Formula, System, Theory, Remark, Result
PH3 adsorbed at the hydroxylated (111) facet of bixbyite-structured Y2O3 bearing 3.1 bridging OH groups per nm², 0.52 intact molecules per nm², r2SCAN+rVV10, not checked against measurements, adsorbate binding energy E_b (more negative = stronger binding) -0.48 eV
SiMe3(OMe) adsorbed on amorphous Si3N4 with 4.3 NH2 and 4.3 NH per nm², 0.86 intact molecules per nm², HSE06-D3//r2SCAN+rVV10, "not checked against measurements; one small patch, and a learned potential made the glass; the surface is metastable, as it has a lower form", adsorbate binding energy E_b (more negative = stronger binding) -0.76 eV
"EtSH adsorbed on hydroxylated anatase TiO2(001), with 4.7 terminal OH per nm²", "coverage 0.78 per nm², intact", RPA@PBEsol//r2SCAN+rVV10, not checked against measurements; the real surface's reconstruction is left out, adsorbate binding energy E_b (more negative = stronger binding) -0.54 eV
MoI3 on Mo(110), -, RPBE//rev-vdW-DF2, "the same calculation in rev-vdW-DF2 missed its lab check; a bond is so stretched that an adsorbate may be little more than its pieces; some starts fell apart, so it may be short-lived", "adsorption energy ΔE_ads (exothermic negative) -5.00 eV; formation energy relative to Mo(s), HI(g) and H2(g) -4.65 eV"
adsorbed I atom on Si-terminated tetragonal MoSi2(112) in the presence of preadsorbed O (14.5 atoms nm⁻²), slab area 1.24 × 10⁻¹⁴ cm² per cell, r2SCAN+rVV10//rev-vdW-DF2, the same calculation in rev-vdW-DF2 missed its lab check on clean surfaces; the surface itself rearranges; the layer has a lower arrangement that the search missed; may include a further rebuilding of the surface, adsorption energy ΔE_ads (exothermic negative) -2.75 eV; coverage-induced change in adsorption energy from the clean surface (positive if weaker) 0.04 eV
CH3OH adsorbed on Al/Co-terminated CoAl(110), -, r2SCAN+rVV10//rev-vdW-DF2, the same calculation in rev-vdW-DF2 missed its lab check; the slab's lower magnetic state isn't used, "adsorption energy ΔE_ads (exothermic negative) -0.65 eV; formation energy referenced to gas-phase CH4, H2O and H2 0.63 eV"
GeCl4 adsorbed on bare α-Al2O3(0001), "coverage 0.73 per nm², intact", r2SCAN+rVV10, "not checked against measurements; at best metastable, as a reacted form is lower in r2SCAN+rVV10", adsorbate binding energy E_b (more negative = stronger binding) -0.78 eV
TeEt2 adsorbed on α-cristobalite SiO2(101) with 4.9 single silanols per nm², "coverage 0.61 per nm², intact", RPBE-D3//r2SCAN+rVV10, the same calculation in r2SCAN+rVV10 missed its lab check, adsorbate binding energy E_b (more negative = stronger binding) -0.69 eV